DFT results

HSE06 run on ordered Mg0.75Cd0.25Te in P-43m, no. 215, Cu_Cd, ordered alloy finished: d_min(Cu–Te), q = +1 = 2.57 Å, off-center displacement of Cu (charge state +1) = 0.12 Å, d_min(Cu–Te), q = 0 = 2.63 Å, off-center displacement of Cu (charge state 0) = 0.01 Å, d_min(Cu–Te), q = -1 = 2.64 Å, off-center displacement of Cu (charge state -1) = 0.01 Å